orthorhombic Rb2TeSe2(110) slab (Cmc21), 12.7-Å-thick slab / GGA-PBEsol / surface energy 0.23 J/m2
Hf2NbGa (P4/mmm), (110) surface, 12.1 Å film / WC (remark: doubtful: it includes the strain energy of another functional's geometry) / surface energy 1.96 J/m2
Mg2CdHgSe4 (Cm), (010) surface, 10.7 Å film / r²SCAN+rVV10+SOC (remark: doubtful: it includes the strain energy of another functional's geometry) / surface energy 0.50 J/m2
Sc4AsTe3 (I4/mmm), (100) surface, 5.7 Å film / HSE06 hybrid DFT (remark: doubtful: it includes the strain energy of another functional's geometry) / surface energy 0.33 J/m2